Calculated properties

[B3LYP-D4/C-PCM with no outer waters] [ZrF₃(OH)₂(H₂O)]⁻(aq), oct., spin mult. 1: shortest Zr–F bond distance = 2.022 Å, maximum Zr–F bond length = 2.043 Å, smallest Zr–O bond length to a hydroxido ligand = 2.017 Å, maximum Zr–O bond length to a hydroxide ligand = 2.044 Å, distance between zirconium and the coordinated water oxygen = 2.396 Å